{"formula": "zinc-blende BP", "sg": "F-43m", "xc": "DFT-PBEsol", "static dielectric constant": 9.5, "experiment": "static permittivity 11 (zincblende, 300 K)"}